Calculated properties

When CdY2ScN (space group P4/mmm) is calculated with DFT (r2SCAN), the average DOS within approximately ±0.2 eV of the Fermi level is 0.582 states/eV per atom, the directionally averaged bare plasma frequency is 1.645 eV, the ab-plane unscreened plasma frequency is 1.483 eV, the ωp ∥ c is 1.929 eV, the bulk resistivity × MFP, directional mean is 34.45 10⁻¹⁶ Ω m² and the ρλ perpendicular to the c-axis is 41.90 10⁻¹⁶ Ω m².
When orthorhombic ScPdAg (space group Cmcm, #63) (shear strain of +1.5% between the [010] and [100] directions) is calculated with DFT-PBEsol, the average DOS within approximately ±0.2 eV of the Fermi level is 0.484 states/eV per atom, the strain-induced change in total energy is 0.754 meV per atom and the shear stress is 0.952 GPa.